Simulation summary

Crystal  Symmetry  Case  Method  Remark  Result
Ti2CN  I41/amd  O trapped at a vacancy of N, O next to 6 Ti  r2SCAN  not checked against measurements; the lowest interstitial has a host atom off its site, which may take a high barrier to reach; in the undisturbed crystal it would dissolve less, bind to vacancies much more strongly and perhaps move faster  vacancy trapping energy of interstitial oxygen neglecting zero-point energy (positive when trapping is favorable) 5.68 eV; ZPE-corrected binding energy of interstitial oxygen to the vacancy (positive for attraction) 5.68 eV
TiC  Fm-3m  argon interstitial defect (Ar_{i}), energetically most favorable site, chemical potential taken from gaseous Ar  r2SCAN+rVV10 on rescaled r2SCAN geometries  not checked against measurements; the lowest interstitial has a host atom off its site, which may take a high barrier to reach  heat of solution without zero-point correction 9.32 eV; energy of dissolution (r2SCAN ZPVE included) 9.38 eV
the reaction H2* → 2 H* on Rh(111) precovered with 2.5 Me-amd per nm²  -  1.57 nm² cell, Me-amd: N,N'-dimethylacetamidinate  r2SCAN+rVV10//rev-vdW-DF2  the same calculation in rev-vdW-DF2 missed its lab check on clean surfaces' barriers; the slab's lower magnetic state isn't used  reverse activation energy relative to the separately adsorbed products 0.72 eV; transition-state energy referenced to the vapor-phase reactant -0.52 eV
HfZrO4  P21  Ag on Hf's site, an ordered alloy  DD-RSH-CAM  -  distance between Ag and its nearest neighbor O in the -2 charge state 2.08 Å; displacement of Ag from the lattice site in charge state -2 0.17 Å; distance between Ag and its nearest neighbor O in the -3 charge state 2.20 Å; displacement of Ag from the lattice site in charge state -3 0.10 Å
P substituting for Si at the coincidence interface of tetragonal MoSi2(110) with Si-terminated 3C-SiC(111)  -  one solute atom per 0.71 nm², matched at 4:9 surface cells, rotated by 0.1°, SiC strained by -2% and -2.3%  r2SCAN  not checked against measurements; an idealized interface, with no sites tried inside the SiC  ΔEFS of a substitutional solute, bulk MoSi2 site to MoSi2 fracture surface (negative if bound) -0.40 eV
BAs  F-43m  stretched along [210], otherwise unconstrained  r2SCAN  -  transverse strain ε_[001] under an applied tensile strain of 1% -0.2 %; transverse strain ε_[001] under an applied tensile strain of 2.5% -0.5 %; transverse strain ε_[001] under an applied tensile strain of 5% -1.0 %; transverse strain ε_[001] under an applied tensile strain of 7.5% -1.5 %; transverse strain ε_[001] under an applied tensile strain of 10% -2.0 %; transverse strain ε_[001] under an applied tensile strain of 12.5% -2.5 %
FeF3(01-12) slab at its fivefold-coordinated site  -  reaction Fe(CH3)2* + F* + CH4(g) → Fe(CH3)3* + HF(g) at a top Fe atom (originally bonded to 5 F), in-plane supercell area: 1.33 nm2  r2SCAN+rVV10  not checked against measurements; a state may be metastable; its electronic state is in doubt  reaction energy of the ligand uptake step 2.11 eV
single Mn atom on free-standing graphene with a six-atom vacancy (one ring removed) whose 6 edge atoms are each terminated by one H  -  -  rev-vdW-DF2 on r2SCAN+rVV10 geometries  not checked against measurements; the highest hop lies on one face, not in the crossing  ΔE‡ for passage through the sheet, relative to the landing site 1.39 eV